Computed values

formula	symmetry	theory	heat of formation [eV atom⁻¹]
SrAg4Sb2	R-3m	r2SCAN	-0.36
TaCu2	Fmmm	PET-OMat-S (machine-learned potential)	0.10
NaAgPtF6	P312	optB88-vdW	-1.80
Mo2O3	R-3c	HSE06	-1.67